reaction Cu(CH3)* → Cu* + CH3* on Al/Cu-terminated θ-CuAl2(101)
functional: r2SCAN+rVV10//rev-vdW-DF2
remark: the same calculation in rev-vdW-DF2 missed its lab check
E$_{TS}$ − E$_{IS}$, with the adsorbed reactant as initial state: 0.07 eV

single Co adatom on a coherently strained Ir bilayer on a substrate of Ru(0001)
functional: RPBE
remark: the same calculation in r2SCAN+rVV10 missed its lab check on metal adatoms; the added element's arrangement is assumed
atomic adsorption energy with respect to the isolated atom (negative means binding): -3.668 eV